Computed values

HSE06 run on scheelite-type LuVO4 [I41/a], Pt substituting for V, 1 in 4 finished: calculated gap between filled and empty levels = 1.348 eV, net spin moment of the cell = 1 μB, largest spin moment on one atom = 0.381 μB